Simulation summary

Crystal & Symmetry & Theory & Remark & Result \\
\hline
In$_{2}$Ga$_{5}$As$_{6}$Sb & R3m & HSE06 & doubtful: the gap is so narrow that the bands may be inverted & hole eff. mass (directional harmonic avg.) 0.113 m0 \\
ordered Hg$_{0.25}$Mg$_{0.75}$Te$_{0.75}$Se$_{0.25}$ & Pm & LDA & - & hole eff. mass (directional harmonic avg.) 0.224 m0; shear modulus (VRH average) 13.29 GPa; E$_{VRH}$ 36.06 GPa; Γ-point frequency of the computational cell's topmost phonon branch 296.0 1/cm; enthalpy of mixing ΔH$_{mix}$ from the Amm2 end members HgMg$_{3}$Te$_{4}$ and HgMg$_{3}$Se$_{4}$ 14.05 meV atom⁻¹; Poisson's ratio (Hill) 0.357 \\
Ca$_{2}$SiTe$_{4}$ & I$\bar{4}$2m & LDA & - & hole eff. mass (directional harmonic avg.) 0.929 m0 \\
RbTlSb$_{2}$S$_{4}$ & C2 & PBEsol & - & hole eff. mass (directional harmonic avg.) 0.521 m0 \\
Ba3NF3 & P21/m & GLLB-SC & doubtful & hole eff. mass (directional harmonic avg.) 3.497 m0 \\
ordered Rb$_{0.5}$K$_{0.5}$CuSe & P$\bar{3}$m1 & r²SCAN & - & hole eff. mass (directional harmonic avg.) 0.214 m0 \\
ordered Hf$_{0.5}$Zr$_{0.25}$Ti$_{0.25}$SSe & C2/m & MS1 & - & hole eff. mass (directional harmonic avg.) 0.265 m0 \\
MgHfIrAl & F-43m & PBEsol+D3(BJ)-ATM & - & hole eff. mass (directional harmonic avg.) 0.625 m0; shear modulus (VRH average) 74.70 GPa; E$_{VRH}$ 194.8 GPa; C$_{11}$ 212.2 GPa; C$_{12}$ 142.8 GPa \\
ordered In$_{0.25}$Ga$_{0.75}$P$_{0.5}$Sb$_{0.5}$ & C2 & SG4 & - & hole eff. mass (directional harmonic avg.) 0.099 m0 \\
Na$_{2}$LaBiSe$_{3}$S & Pm & r²SCAN & - & hole eff. mass (directional harmonic avg.) 0.513 m0; Γ-point frequency of the computational cell's topmost phonon branch 222.1 1/cm; enthalpy of mixing ΔH$_{mix}$ from the P2/m end members Na$_{2}$LaBiS$_{4}$ and Na$_{2}$LaBiSe$_{4}$ 9.598 meV atom⁻¹ \\
NaZnCdAlSe$_{3}$S & P1 & r²SCAN+D4 & doubtful & hole eff. mass (directional harmonic avg.) 0.474 m0 \\
Rb$_{2}$ScGaBr$_{6}$ & R$\bar{3}$ & WC & doubtful & hole eff. mass (directional harmonic avg.) 0.790 m0 \\
Cs2MgPbSe4 & I-42m & r²SCAN+rVV10 & - & hole eff. mass (directional harmonic avg.) 0.635 m0 \\
CaZrPbO$_{5}$ & P$\bar{1}$ & r²SCAN & - & hole eff. mass (directional harmonic avg.) 2.320 m0; Γ-point frequency of the computational cell's topmost phonon branch 703.7 1/cm \\
Ca$_{2}$BiSbO$_{6}$ & C2/m & HLE17 & doubtful & hole eff. mass (directional harmonic avg.) 1.541 m0 \\
Cd$_{6}$Te$_{5}$Se & Cm & PBEsol & - & hole eff. mass (directional harmonic avg.) 0.144 m0; shear modulus (VRH average) 13.98 GPa; E$_{VRH}$ 37.80 GPa; Γ-point frequency of the computational cell's topmost phonon branch 175.0 1/cm; enthalpy of mixing ΔH$_{mix}$ from the R3m end members CdSe and CdTe 7.597 meV atom⁻¹; Poisson's ratio (Hill) 0.352 \\
Cs2PdS2 & Immm & MS1 & - & hole eff. mass (directional harmonic avg.) 1.393 m0 \\
Ba$_{2}$Ag$_{5}$SbSe$_{5}$S & Cm & r²SCAN+rVV10 & - & hole eff. mass (directional harmonic avg.) 0.875 m0 \\
Ca6Pb2NF & Fm-3m & r²SCAN & - & hole eff. mass (directional harmonic avg.) 0.092 m0 \\
RaPbSe2 & R-3m & PBEsol & doubtful: two programs disagree under PBEsol & hole eff. mass (directional harmonic avg.) 0.512 m0 \\
Mg$_{2}$Hg$_{4}$Se$_{5}$S & Cm & r²SCAN & - & hole eff. mass (directional harmonic avg.) 0.180 m0; Γ-point frequency of the computational cell's topmost phonon branch 330.8 1/cm; enthalpy of mixing ΔH$_{mix}$ from the Imm2 end members MgHg$_{2}$S$_{3}$ and MgHg$_{2}$Se$_{3}$ -3.055 meV atom⁻¹ \\
orthorhombic ordered K0.5Na0.5AuTe & #38 & PBEsol & doubtful: it relaxed to a cell whose proportions differ from the given one's by over 8% & hole eff. mass (directional harmonic avg.) 0.542 m0 \\
CsLi3Br4 & Pm-3m & r²SCAN & doubtful & hole eff. mass (directional harmonic avg.) 0.767 m0 \\
ordered K$_{0.75}$Rb$_{0.25}$Br & Cmmm & PBEsol & - & hole eff. mass (directional harmonic avg.) 1.279 m0; shear modulus (VRH average) 7.79 GPa; E$_{VRH}$ 19.91 GPa; Poisson's ratio (Hill) 0.279; v$_{L}$ (polycrystal) 2.917 km s⁻¹ \\
ordered InAl$_{0.5}$Ga$_{0.5}$Te$_{3}$ & P1 & r²SCAN & - & hole eff. mass (directional harmonic avg.) 0.312 m0; shear modulus (VRH average) 14.48 GPa; E$_{VRH}$ 36.15 GPa; Poisson's ratio (Hill) 0.248; v$_{L}$ (polycrystal) 2.879 km s⁻¹ \\
ordered Mg$_{0.8}$Cd$_{0.2}$Te & R3m & PBEsol+D4 & - & hole eff. mass (directional harmonic avg.) 0.363 m0 \\
Cd2SnSiN4 & I-4 & LDA & - & hole eff. mass (directional harmonic avg.) 0.986 m0; shear modulus (VRH average) 72.54 GPa; E$_{VRH}$ 189.8 GPa; C$_{11}$ 236.3 GPa; C$_{12}$ 129.7 GPa \\
Cd$_{6}$S$_{5}$Se & R3m & r²SCAN & - & hole eff. mass (directional harmonic avg.) 0.437 m0 \\
ordered CaAs$_{0.25}$P$_{2.75}$ & P1 & r²SCAN+D4+SOC & - & hole eff. mass (directional harmonic avg.) 0.611 m0 \\
ordered Cs$_{0.25}$Rb$_{0.25}$Li$_{0.5}$I & Imm2 & vdW-DF & doubtful & hole eff. mass (directional harmonic avg.) 0.956 m0 \\
RbLiTeBr$_{6}$ & P312 & PBEsol+D3 & doubtful: it relaxed to a cell whose proportions differ from the given one's by over 8% & hole eff. mass (directional harmonic avg.) 1.815 m0; shear modulus (VRH average) 4.03 GPa; E$_{VRH}$ 11.17 GPa; C$_{11}$ 28.85 GPa; C$_{12}$ 19.67 GPa \\
Mg$_{2}$YNbO$_{6}$ & R3 & WC & doubtful & hole eff. mass (directional harmonic avg.) 3.910 m0 \\